DFT results

| formula | theory | average spin moment per Mn atom including induced moments [μ_B] |
|---|---|---|
| α-PbO2-type manganous fluoride | r²SCAN+U | 5 |